DFT results

LAK on r²SCAN geometries gives the nearest metal to an H on metal at interstitial H (charge -1) in InGaZnO₄ (amorphous) (remark: such values missed their lab check, which had only other elements; a learned potential made the glass; some sites include a lasting rearrangement of the glass; most sites probably have a lower form) a site-averaged magnitude of C_Q for ¹¹⁵In (17 sites with In in that position) of 227 MHz, a smallest absolute ¹¹⁵In quadrupole coupling constant C_Q among 17 sites where the atom is In of 111 MHz, a ¹¹⁵In nuclear quadrupole coupling constant C_Q (absolute value, maximum over 17 indium sites) of 415 MHz, a variability (1 SD) in the magnitude of the ¹¹⁵In QCC (C_Q) across 17 In-occupied sites of 87 MHz and a ¹¹⁵In NQCC magnitude abs(C_Q), averaged over the 9 sites where it is bonded to 4 O and 1 H of 254 MHz.